Calculated properties

crystal & space group & experiment & functional & ΔE$_f$ [eV per atom] \\
\hline
Cs$_2$CoVCl$_6$ & P$\bar{3}$m1 & - & r²SCAN & -1.83 \\
Cu$_3$Mn$_2$O$_3$F$_3$ & P1 & - & r²SCAN & -1.61 \\
Cs$_2$AgRhCl$_6$ & Fm$\bar{3}$m & - & PBE & -1.20 \\
L21 Au$_2$MnIn & - & - & r²SCAN & -0.25 \\
spinel CdCr$_2$O$_4$ & Fd$\bar{3}$m & - & r2SCAN+rVV10 & -2.17 \\
α-Fe2O3 & R-3c & formation enthalpy = -824.2 kJ/mol & HSE06 & -1.76 \\
CsSiTe$_3$ & Cc & - & r2SCAN+rVV10 & -0.58 \\
VMnAs & F$\bar{4}$3m & - & r²SCAN & -0.33 \\
Zn3(SO4)2(TeO3) & P1 & - & r²SCAN & -1.45 \\
RbAuSe & Cmcm & - & HSEsol & -0.79 \\
ScHfZr & Pmmn & - & r²SCAN & 0.01 \\
Na3Co2S2Cl3 & I4/mmm & - & r2SCAN+rVV10 & -1.38 \\
Li$_2$PtAl & Fm$\bar{3}$m & - & r²SCAN & -0.49 \\
zinc-blende AlAs & F-43m & formation enthalpy = -27 kcal/mol & r²SCAN & -0.63 \\
Li$_2$HfV$_2$O$_5$ & C2/m & - & r²SCAN & -2.69 \\
PmZnSbO & P4/nmm & - & r²SCAN & -1.87 \\